Calculated properties

SrCuP2 (Cmcm, #63) by DFT-r2SCAN → states at the Fermi level per eV per atom of its element (Sr 4d) 0.11, states at the Fermi level per eV per atom of its element (Cu 3d) 0.13, states at the Fermi level per eV per atom of its element (P 3p) 0.33